DFT results

We ran r²SCAN+rVV10 on a parallel bilayer of GaSe with its upper layer shifted 1/6 of the cell's long diagonal from AbbA AbbA stacking (at -4% biaxial strain, sites lettered from the bottom, anions in capitals, AbbA BccB is at 1/3) (remark: not checked against measurements) and found that its energy relative to AbbA BccB stacking is 33.94 meV per unit cell, its interlayer spacing between the facing atomic planes is 3.685 Å and its electrostatic potential step (vacuum above minus below) is -2.2 mV.